DFT results

Task: estimate the DFT (r2SCAN) result for Y4AgZn3 [R-3m].
Answer: R at λ = 450 nm 45 %, R at λ = 550 nm 46 %, R at λ = 633 nm 48 % and R at λ = 650 nm 49 %

Q: What does DFT (r2SCAN) give for La3Al9Ge2 [Immm]?
A: The R at λ = 450 nm is 65 %, the R at λ = 550 nm is 64 %, the R at λ = 633 nm is 66 % and the R at λ = 650 nm is 66 %.

Q: What does DFT (r2SCAN) give for CuAu [Pmma]?
A: The R at λ = 450 nm is 54 %, the R at λ = 550 nm is 63 %, the R at λ = 633 nm is 69 % and the R at λ = 650 nm is 72 %.

Q: What does DFT (r2SCAN) give for CaAu4Si [Cmcm]?
A: The R at λ = 450 nm is 52 %, the R at λ = 550 nm is 66 %, the R at λ = 633 nm is 69 % and the R at λ = 650 nm is 70 %.

Task: estimate the DFT (r2SCAN) result for ScMnPdPt [F-43m].
Answer: R at λ = 450 nm 34 %, R at λ = 550 nm 40 %, R at λ = 633 nm 54 % and R at λ = 650 nm 55 %

Q: What does DFT (r2SCAN) give for Nd2Ir7 [R-3m]?
A: The R at λ = 450 nm is 60 %, the R at λ = 550 nm is 65 %, the R at λ = 633 nm is 65 % and the R at λ = 650 nm is 65 %.

Q: What does DFT (r2SCAN) give for TaIr3Ga2 [P4/mmm]?
A: The R at λ = 450 nm is 45 %, the R at λ = 550 nm is 55 %, the R at λ = 633 nm is 51 % and the R at λ = 650 nm is 50 %.

Q: What does DFT (r2SCAN) give for IrZn3 [Pmmn]?
A: The R at λ = 450 nm is 53 %, the R at λ = 550 nm is 58 %, the R at λ = 633 nm is 58 % and the R at λ = 650 nm is 57 %.

Task: estimate the DFT (r2SCAN) result for BaCaLa2Ir [P4/mmm].
Answer: R at λ = 450 nm 49 %, R at λ = 550 nm 54 %, R at λ = 633 nm 53 % and R at λ = 650 nm 54 %

Q: What does DFT (r2SCAN) give for La2IrPtIn4 [Amm2]?
A: The R at λ = 450 nm is 51 %, the R at λ = 550 nm is 52 %, the R at λ = 633 nm is 55 % and the R at λ = 650 nm is 55 %.

Q: What does DFT (r2SCAN) give for NpSiH [Cmcm]?
A: The R at λ = 450 nm is 41 %, the R at λ = 550 nm is 42 %, the R at λ = 633 nm is 46 % and the R at λ = 650 nm is 46 %.

Q: What does DFT (r2SCAN) give for Mg2ZnInGa [P21/m]?
A: The R at λ = 450 nm is 75 %, the R at λ = 550 nm is 73 %, the R at λ = 633 nm is 74 % and the R at λ = 650 nm is 74 %.